DFT results

- amorphous In-Ga-Zn oxide (In:Ga:Zn = 3:1:2), In atom (bonded to 6 O at 2.18 to 2.35 Å), defect-free, quenched sample 6: HSE06 on r²SCAN geometries (remark: such values missed their lab check, which had only other elements; a learned potential made the glass) ¹¹⁵In quadrupole coupling C_Q (eQV_zz/h) 194 MHz
- reduced-density amorphous InGaZnO$_{4}$ (ρ = 5.53 g cm⁻³), In atom (bonded to 6 O; 3.40 Å from the defect) at interstitial H (charge -1; as H on metal; nearest metals In at 1.8 Å, In at 2.0 Å, In at 3.3 Å, Zn at 3.4 Å and Ga at 3.4 Å): LAK on r²SCAN geometries (remark: such values missed their lab check, which had only other elements; a learned potential made the glass; usually not the lowest form at this charge; the sign means little, as η is near 1) ¹¹⁵In quadrupole coupling C_Q (eQV_zz/h) 196 MHz
- amorphous In-Ga oxide (In:Ga = 1:1), In atom (bonded to 5 O at 2.07 to 2.23 Å) (the higher in coupling of 2 such), defect-free, quenched sample 3: r²SCAN (remark: such values missed their lab check, which had only other elements; a learned potential made the glass) ¹¹⁵In quadrupole coupling C_Q (eQV_zz/h) 331 MHz, quadrupolar asymmetry parameter η$_{Q}$ 0.48
- amorphous 1:3:2 indium-gallium-zinc oxide, In atom (bonded to 5 O and 1 H; to 5 O without the defect; 1.79 Å from the defect) at an O vacancy holding two H (charge 0; as two H on metals; the missing O was bonded to 2 In, 1 Ga and 1 Zn; nearest metals In at 1.6 Å, Ga at 1.8 Å, Zn at 2.7 Å, In at 3.3 Å and Ga at 3.8 Å): r²SCAN (remark: such values missed their lab check, which had only other elements; a learned potential made the glass; the structure isn't a minimum in HSE06; includes a lasting rearrangement of the glass) ¹¹⁵In quadrupole coupling C_Q (eQV_zz/h) 206 MHz, quadrupolar asymmetry parameter η$_{Q}$ 0.44
- amorphous 4:1:1 indium-gallium-zinc oxide, In atom (bonded to 5 O at 2.13 to 2.17 Å), quenched, defect-free, sample ID 1: HSE06 on r²SCAN geometries (remark: such values missed their lab check, which had only other elements; a learned potential made the glass) ¹¹⁵In quadrupole coupling C_Q (eQV_zz/h) 222 MHz
- amorphous 2:1:1 indium-gallium-zinc oxide, In atom (bonded to 6 O; 2.67 Å from the defect) at interstitial H (charge +1; as a hydroxyl; nearest metals Ga at 2.3 Å, Zn at 2.5 Å, In at 2.7 Å, Ga at 2.7 Å and Zn at 2.8 Å): HSE06 on r²SCAN geometries (remark: such values missed their lab check, which had only other elements; a learned potential made the glass) ¹¹⁵In quadrupole coupling C_Q (eQV_zz/h) -171 MHz
- amorphous 2:1:2 indium-gallium-zinc oxide, In atom (bonded to 5 O; to 6 O without the defect; 2.37 Å from the defect) at an O vacancy (charge +2; the missing O was bonded to 2 In, 1 Ga and 1 Zn; nearest metals Zn at 2.0 Å, Ga at 2.4 Å, In at 2.4 Å, In at 2.4 Å and Zn at 3.2 Å): HSE06 on r²SCAN geometries (remark: such values missed their lab check, which had only other elements; a learned potential made the glass; includes a lasting rearrangement of the glass) ¹¹⁵In quadrupole coupling C_Q (eQV_zz/h) -287 MHz
- amorphous 5:1:3 indium-gallium-zinc oxide, In atom (bonded to 6 O; 3.23 Å from the defect) at interstitial H (charge -1; as H on metal; nearest metals In at 1.8 Å, In at 2.1 Å, Zn at 2.3 Å, In at 3.2 Å and In at 3.3 Å): HSE06 on r²SCAN geometries (remark: such values missed their lab check, which had only other elements; a learned potential made the glass; usually not the lowest form at this charge; includes a lasting rearrangement of the glass) ¹¹⁵In quadrupole coupling C_Q (eQV_zz/h) 113 MHz
- amorphous 4:2:3 indium-gallium-zinc oxide, In atom (bonded to 6 O; 2.65 Å from the defect) at an O vacancy holding one H (charge -1; as H on metal; the missing O was bonded to 1 In, 1 Ga and 1 Zn; nearest metals Ga at 1.4 Å, In at 1.8 Å, Zn at 2.2 Å, In at 3.2 Å and Zn at 3.3 Å): r²SCAN (remark: such values missed their lab check, which had only other elements; a learned potential made the glass; it may ionize in a larger cell; metals trap two of the electrons, and in HSE06 such forms are almost never as stable as charge +1) ¹¹⁵In quadrupole coupling C_Q (eQV_zz/h) -134 MHz, quadrupolar asymmetry parameter η$_{Q}$ 0.71
- amorphous 3:1:1 indium-gallium-zinc oxide, In atom (bonded to 5 O; 3.94 Å from the defect) at interstitial H (charge +1; as a hydroxyl; nearest metals Ga at 2.5 Å, Zn at 2.6 Å, In at 2.7 Å, In at 2.9 Å and In at 3.1 Å): LAK on r²SCAN geometries (remark: such values missed their lab check, which had only other elements; a learned potential made the glass) ¹¹⁵In quadrupole coupling C_Q (eQV_zz/h) 151 MHz
- amorphous 2:2:1 indium-gallium-zinc oxide, In atom (bonded to 6 O; to 4 O without the defect; 2.77 Å from the defect) at interstitial H (charge -1; as a hydroxyl; nearest metals Zn at 2.4 Å, Zn at 2.5 Å, In at 2.8 Å, In at 2.9 Å and In at 2.9 Å): r²SCAN (remark: such values missed their lab check, which had only other elements; a learned potential made the glass; metals trap two of the electrons, and in HSE06 such forms are almost never as stable as charge +1; includes a lasting rearrangement of the glass) ¹¹⁵In quadrupole coupling C_Q (eQV_zz/h) -340 MHz, quadrupolar asymmetry parameter η$_{Q}$ 0.70
- amorphous form of In$_{2}$O$_{3}$, In atom (bonded to 6 O; to 5 O without the defect; 3.10 Å from the defect) at an O vacancy (charge 0; the missing O was bonded to 4 In; nearest metals In at 1.8 Å, In at 2.2 Å, In at 2.9 Å, In at 3.0 Å and In at 3.1 Å): HSE06 on r²SCAN geometries (remark: such values missed their lab check, which had only other elements; a learned potential made the glass; it may ionize in a larger cell; includes a lasting rearrangement of the glass) ¹¹⁵In quadrupole coupling C_Q (eQV_zz/h) 204 MHz
- amorphous 5:1:6 indium-gallium-zinc oxide, In atom (bonded to 6 O at 2.10 to 2.29 Å), quenched, defect-free, sample ID 4: LAK on r²SCAN geometries (remark: such values missed their lab check, which had only other elements; a learned potential made the glass) ¹¹⁵In quadrupole coupling C_Q (eQV_zz/h) 135 MHz
- indium zinc oxide (amorphous, 5 In per 1 Zn), In atom (bonded to 4 O; 3.88 Å from the defect) at an O vacancy holding two H (charge +2; as one H on metal and a hydroxyl; the missing O was bonded to 4 In and 1 Zn; nearest metals Zn at 2.0 Å, In at 2.3 Å, In at 2.6 Å, In at 2.7 Å and In at 2.8 Å): LAK on r²SCAN geometries (remark: such values missed their lab check, which had only other elements; a learned potential made the glass) ¹¹⁵In quadrupole coupling C_Q (eQV_zz/h) 316 MHz